{"compound": "beta-PrZnPO", "space_group": "R-3m", "system": "at 600 K", "method": "r2SCAN meta-GGA", "lattice thermal conductivity [W/(m K)]": 4.6, "isotopically pure lattice thermal conductivity [W/(m K)]": 4.6, "lattice thermal conductivity in 100 nm grains [W/(m K)]": 3.0, "lattice thermal diffusivity [mm²/s]": 2.1, "isochoric heat capacity [MJ/(m³ K)]": 2.21, "heat capacity weighted anharmonic linewidth percent of frequency": 4.0}
{"compound": "tetragonal Cu2ZnGeSe4", "space_group": "I-4", "system": "300 K", "measured": "Cu2ZnGeSe4 (phase not stated): thermal conductivity 3.21 W/(m K) (300 K)", "method": "r2SCAN meta-GGA", "lattice thermal conductivity (a) [W/(m K)]": 6.4, "lattice thermal conductivity (b) [W/(m K)]": 6.4, "lattice thermal conductivity (c) [W/(m K)]": 6.5}
{"compound": "rhombohedral CuInSeS", "space_group": "R3m", "system": "300 K", "method": "r2SCAN meta-GGA", "remark": "metallic, and in good metals electrons carry most of the heat; the lattice part leaves out scattering by electrons, so may be too high", "lattice thermal conductivity [W/(m K)]": 6.1, "isotopically pure lattice thermal conductivity [W/(m K)]": 6.2, "lattice thermal conductivity in 100 nm grains [W/(m K)]": 3.3, "lattice thermal diffusivity [mm²/s]": 3.6, "isochoric heat capacity [MJ/(m³ K)]": 1.70, "heat capacity weighted anharmonic linewidth percent of frequency": 3.3}
{"compound": "tetragonal BaYTe2F", "space_group": "P4/mmm", "system": "300 K", "method": "r²SCAN+rVV10", "lattice thermal conductivity [W/(m K)]": 3.1, "isotopically pure lattice thermal conductivity [W/(m K)]": 3.1, "lattice thermal conductivity in 100 nm grains [W/(m K)]": 2.7, "lattice thermal diffusivity [mm²/s]": 2.5, "isochoric heat capacity [MJ/(m³ K)]": 1.26, "heat capacity weighted anharmonic linewidth percent of frequency": 3.7}
{"compound": "Zn3TeSe2", "space_group": "Cc", "system": "at 300 K", "method": "r²SCAN+rVV10", "lattice thermal conductivity [W/(m K)]": 11, "isotopically pure lattice thermal conductivity [W/(m K)]": 12, "lattice thermal conductivity in 100 nm grains [W/(m K)]": 5.2, "lattice thermal diffusivity [mm²/s]": 6.9, "isochoric heat capacity [MJ/(m³ K)]": 1.63, "heat capacity weighted anharmonic linewidth percent of frequency": 1.0}
{"compound": "tetragonal SrHCl", "space_group": "P4/nmm", "system": "300 K", "method": "r2SCAN meta-GGA", "lattice thermal conductivity [W/(m K)]": 4.3, "isotopically pure lattice thermal conductivity [W/(m K)]": 4.4, "lattice thermal conductivity in 100 nm grains [W/(m K)]": 3.5, "lattice thermal diffusivity [mm²/s]": 2.8, "isochoric heat capacity [MJ/(m³ K)]": 1.55, "heat capacity weighted anharmonic linewidth percent of frequency": 2.0}
{"compound": "La2Mo3O12", "space_group": "C2/c", "system": "at 300 K", "method": "r2SCAN meta-GGA", "lattice thermal conductivity (a) [W/(m K)]": 1.7, "lattice thermal conductivity (b) [W/(m K)]": 1.3, "lattice thermal conductivity (c) [W/(m K)]": 1.3}
{"compound": "cubic ZnO", "space_group": "F-43m", "system": "300 K", "measured": "ZnO (P63mc): thermal conductivity 60 W/(m K) (ceramic, 298 K, 0.5% porosity)", "method": "r2SCAN meta-GGA", "lattice thermal conductivity [W/(m K)]": 53, "isotopically pure lattice thermal conductivity [W/(m K)]": 60, "lattice thermal conductivity in 100 nm grains [W/(m K)]": 24, "lattice thermal diffusivity [mm²/s]": 19, "isochoric heat capacity [MJ/(m³ K)]": 2.81, "heat capacity weighted anharmonic linewidth percent of frequency": 0.72}
{"compound": "NdAl3(BO3)4", "space_group": "R32", "system": "at 300 K", "method": "r2SCAN meta-GGA", "lattice thermal conductivity (a) [W/(m K)]": 10, "lattice thermal conductivity (b) [W/(m K)]": 10, "lattice thermal conductivity (c) [W/(m K)]": 9.5}
{"compound": "hexagonal WMoTeSe3", "space_group": "P-6m2", "system": "300 K", "method": "r²SCAN+rVV10", "lattice thermal conductivity (a) [W/(m K)]": 42, "lattice thermal conductivity (b) [W/(m K)]": 42, "lattice thermal conductivity (c) [W/(m K)]": 1.3}
{"compound": "rhombohedral InBS2", "space_group": "R-3m", "system": "300 K", "method": "r2SCAN meta-GGA", "lattice thermal conductivity (a) [W/(m K)]": 0.91, "lattice thermal conductivity (b) [W/(m K)]": 0.91, "lattice thermal conductivity (c) [W/(m K)]": 0.24}
{"compound": "triclinic BaCuP2O7", "space_group": "P-1", "system": "600 K", "method": "r2SCAN meta-GGA", "lattice thermal conductivity [W/(m K)]": 1.3, "isotopically pure lattice thermal conductivity [W/(m K)]": 1.3, "lattice thermal conductivity in 100 nm grains [W/(m K)]": 1.2, "lattice thermal diffusivity [mm²/s]": 0.45, "isochoric heat capacity [MJ/(m³ K)]": 2.78, "heat capacity weighted anharmonic linewidth percent of frequency": 5.2}
{"compound": "double perovskite CaMnTi2O6", "space_group": "P42mc", "system": "600 K", "method": "r²SCAN+U", "lattice thermal conductivity [W/(m K)]": 2.6, "isotopically pure lattice thermal conductivity [W/(m K)]": 2.6, "lattice thermal conductivity in 100 nm grains [W/(m K)]": 2.4, "lattice thermal diffusivity [mm²/s]": 0.72, "isochoric heat capacity [MJ/(m³ K)]": 3.57, "heat capacity weighted anharmonic linewidth percent of frequency": 7.6}
{"compound": "orthorhombic Ba2GdInSe5", "space_group": "Cmc21", "system": "300 K", "method": "r²SCAN+rVV10", "lattice thermal conductivity [W/(m K)]": 1.7, "isotopically pure lattice thermal conductivity [W/(m K)]": 1.8, "lattice thermal conductivity in 100 nm grains [W/(m K)]": 1.3, "lattice thermal diffusivity [mm²/s]": 1.3, "isochoric heat capacity [MJ/(m³ K)]": 1.34, "heat capacity weighted anharmonic linewidth percent of frequency": 1.4}
{"compound": "monoclinic CrRhBr6", "space_group": "C2", "system": "300 K", "method": "r²SCAN+U+rVV10", "lattice thermal conductivity [W/(m K)]": 4.2, "isotopically pure lattice thermal conductivity [W/(m K)]": 4.2, "lattice thermal conductivity in 100 nm grains [W/(m K)]": 2.8, "lattice thermal diffusivity [mm²/s]": 2.8, "isochoric heat capacity [MJ/(m³ K)]": 1.50, "heat capacity weighted anharmonic linewidth percent of frequency": 0.86}
{"compound": "Cs2LiScCl6", "space_group": "R-3m", "system": "at 300 K", "method": "r²SCAN+rVV10", "lattice thermal conductivity (a) [W/(m K)]": 0.69, "lattice thermal conductivity (b) [W/(m K)]": 0.69, "lattice thermal conductivity (c) [W/(m K)]": 0.68}